Simulation summary

Mo3 Se8 V1 [Pmm2], sulfur-on-selenium substitution (S_Se) (site 2 of 4), S doping level: 12.5% / r²SCAN+D3(BJ) / lattice parameter along the a axis: 3.289 angstrom / cell parameter along the b axis: 12.74 angstrom / lattice constant c: 5.702 angstrom / ⟨d⟩ from the doped site to its 3 NNs: 2.381 angstrom / volume change per atom: -1.715 %
Ag4 As2 Ba1 [P4_2/mnm] / GGA-PBEsol / lowest zone-center optical phonon frequency (negative if imaginary): 52.89 cm^-1
Ga4 Rh3 [R-3m], gold-on-rhodium substitution (Au_Rh) (14-fold site), 1 out of 12 / HISS / DOS near EF (about ±0.4 eV): 0.286 states/eV per atom
Au1 O6 Sc3 [P-1], neutral gold antisite on the scandium site (Au_Sc) (6-fold site), 30-atom supercell / DD-RSH-CAM / calculated max. energy gap near EF: 3.735 eV / calculated electronic gap between occupied and empty levels: 3.735 eV
Cd2 Hg1 S3 [Cm], selenium-on-sulfur substitution (Se_S) (site 2 of 6), 1 out of 18 / r²SCAN+SOC (remark: doubtful: it includes the strain energy of another functional's geometry) / substitution energy: 0.1 eV
Ti3Pt5 [P4/mmm], (110) surface, 7.0 Å film / r²SCAN / average nearest-neighbour interatomic distance: 2.597 angstrom / slab thickness between the outermost nuclei: 4.610 angstrom / min. internuclear distance: 2.545 angstrom
AlB2-type YB2 [P6/mmm], (10-11) surface, 11.4 Å film / r²SCAN / calculated band gap Eg: 0.0 eV [experiment: bulk YB2 (P6/mmm): band gap = 0 eV (metallic, no gap)]
As1 Pt2 Sn1 Sr1 [P2_1/m], (010) surface plane, 8.9 Å thick film / rMS-RPBEl / vacuum work function: 3.8 eV
Ba2 O6 Ru1 Ta1 [Cmmm], fluorine-on-oxygen substitution (F_O) (next to 2 Ru), 1 out of 18 / LDA / DOS near EF (about ±0.4 eV): 0.263 states/eV per atom / spin polarisation in the vicinity of the Fermi level: -5.26 % / net magnetic moment of the simulation cell (spin only): 1.895 Bohr magnetons / maximum spin magnetic moment on a single atom: 0.704 Bohr magnetons
ordered Sn0.5Ge0.25Si0.25 [P-3m1], (10-10) surface plane, d_slab = 3.7 Å, hydrogen termination / GGA-PBEsol / valence band maximum below the vacuum level: 4.3 eV
Ag1 Cu3 Se6 Si2 [P1] / PET-OMat-S (machine-learned potential) / E_f: -0.3 eV/atom
Mg2 Ni1 Si1 [P6_3/mmc], (10-10) surface plane, 7.1 Å thick film / HSE (remark: doubtful: it includes the strain energy of another functional's geometry) / specific surface energy: 1.4 J/m^2